Calculated properties

Ru (10-13) grain boundary with C segregated to interstitial sites 1 and 2 by r2SCAN (our DFT code, on a learned potential's structure, mesh ang: 28, transmission mesh ang: 130) => specific resistance γR 0.733 fΩ m²
Ru (11-22) grain boundary with O at interstitial site 3 by r²SCAN => E_seg per defect -0.33 eV, grain-boundary energy γGB 0.56 J/m², excess volume Vex 0.490 Å
O on Co/Ni/Co(0001) (ε = +2%) by r2SCAN (VASP, four layers) => O chemisorption energy at 1/4 ML -3.05 eV, E_ads(O) from 1/4 to 1/2 ML -1.89 eV
boron diffusion along the Si²⁺–O–Si⁴⁺ bridge (across site 19, ∠Si–O–Si = 144°) in Si(001)/SiO2 interface model A strained by -1.2% by HSE => site energy difference (final site minus initial site) 0.400 eV
oxygen on the Ru(0001)-supported Rh monolayer following 10 L O2 exposure at 450 K by kinetic Monte Carlo on the mean of r2SCAN and BEEF-vdW => surface coverage of O atoms 0.33 ML
CF2 leaving F(H3SiO)2Si-CF3 by MP2 (Psi4, basis: jun-cc-pV(Q+d)Z) => ΔEr 0.594 eV
model 2 of the Σ5(310) boundary in copper doped with carbon at interstitial position 2 by r²SCAN => E_seg per defect -0.84 eV, grain-boundary energy γGB 0.61 J/m², excess volume Vex 0.606 Å
Si-site As at the junction of amorphous Ti0.50Si0.50 with Si (sample no. 10, layer 1, site no. 2, local environment: 2 Ti, 2 Si) by HSE06 with spin–orbit coupling => E_seg (bulk → site) -1.16 eV, change in electron Schottky barrier height -0.07 eV
O2 on Re(0001) with 1/4 ML O* by r2SCAN (VASP, free layers: 3, k points: 12, layers: 6, spin orbit: False) => ΔE‡(O2 dissociation) 0.00 eV, ΔE for dissociative adsorption of O2 -6.99 eV
Li jump via O-Si⁴⁺-O (Si(001)/SiO2 interface, model A, around site 30, ∠Si-O-Si 161°/154°, charge +1) by r2SCAN (VASP, relaxed, arrangements: 3, test path: True) => migration barrier Em 0.91 eV
oxygen on the Ir(111)-supported Rh monolayer following 100 L O2 exposure at 300 K by kinetic Monte Carlo on r2SCAN (VASP) => surface coverage of O atoms 0.49 ML
the insertion of AlH into H3Si-OH by ωB97M-V (PySCF) => E(separated reactants) − E(complex) 44.31 kJ mol⁻¹
oxygen adsorbed on Re(0001) with a subsurface Cu layer by r2SCAN (VASP) => O chemisorption energy at 1/4 ML -3.77 eV, out-of-plane O vibration frequency at 1/4 monolayer 540 cm-1
a-Ti0.50Si0.50/Si interface (sample 12) with C in a cavity of the amorphous film (site 1, no adjacent atoms) by HSE06 with spin–orbit coupling => E_seg (bulk → site) -0.61 eV, change in electron Schottky barrier height -0.126 eV
In-for-Si substitution at plane 2, site 2 (4-fold coordinated by Si) in a-Ti0.33Si0.67-on-Si contact sample 4 by r2SCAN (VASP, unrelaxed, k points: 2, spin orbit: False) => E_seg (bulk → site) -0.44 eV, change in electron Schottky barrier height 0.513 eV
P_Si on the film side of the a-Ti0.50(Si,Ge)0.50/Si0.5Ge0.5 contact (wide sample 3, site 19, neighbors: 7 Ti + 1 Ge + 1 Si) by r²SCAN => extra volume due to the impurity atom 2.42 Å³, residual energy after dopant removal 0.0017 eV, magnitude of the residual volume change after removing the dopant 0.058 Å³
phosphorus incorporated interstitially in an amorphous Zr0.50Si0.50 film contacting Si (site 2 of sample 2, with 3 zirconium and 3 silicon neighbors) by r2SCAN (VASP, relaxed) => E_seg (bulk → site) -1.40 eV, change in electron Schottky barrier height 0.098 eV, extra volume due to the impurity atom 4.47 Å³
O jump via Si(0)-Si(1+)-O (Si(111)/SiO2 interface, model E, entry #21, r(Si-Si) = 2.38 Å, θ(Si-O-Si) = 127°) at strain ε = -1.5% by r2SCAN (VASP, on a learned potential's structure, mesh: 2) => migration barrier Em 5.25 eV
P-for-Si substitution at plane 5, site 1 (4-fold coordinated by Si) in a-Ti0.33Si0.67-on-Si contact sample 1 by r²SCAN => extra volume due to the impurity atom -0.693 Å³, residual energy after dopant removal 0.0010 eV, magnitude of the residual volume change after removing the dopant 0.21 Å³
antimony incorporated interstitially in an amorphous Zr0.50Si0.50 film contacting Si (site 2 of sample 2, with 4 zirconium and 5 silicon neighbors) by r2SCAN (VASP, relaxed, force limit: 0.05, spin orbit: False) => E_seg (bulk → site) -1.14 eV, change in electron Schottky barrier height -0.003 eV, extra volume due to the impurity atom 19.5 Å³
B-for-Si substitution at plane 4, site 2 (4-fold coordinated by Si) in a-Ti0.50Si0.50-on-Si contact sample 26 by HSE06 with spin–orbit coupling => E_seg (bulk → site) -1.02 eV, change in electron Schottky barrier height 0.632 eV
a-Ti0.50(Si,Ge)0.50/Si0.5Ge0.5 junction doped with B at Ge site 5 of atomic plane 1 (neighbouring atoms: 4 Ti and 2 Ge, wide sample 9) by r2SCAN (our DFT code, unrelaxed) => E_seg (bulk → site) -0.08 eV, change in electron Schottky barrier height 0.06 eV
S-doped Mo Σ3(112) GB (substitution at the open site) by LDA (Quantum ESPRESSO, on a learned potential's structure, mesh ang: 32) => E_seg per defect -0.96 eV, grain-boundary energy γGB -0.62 J/m²
As for Ge in the film (site 7, with 8 Ti and 1 Si as neighbours) at a contact of amorphous Ti0.62(Si,Ge)0.38 on Si0.5Ge0.5, sample 1 by HSE06 (VASP, unrelaxed, k points: 2, spin: True) => E_seg (bulk → site) -1.38 eV, change in electron Schottky barrier height 0.061 eV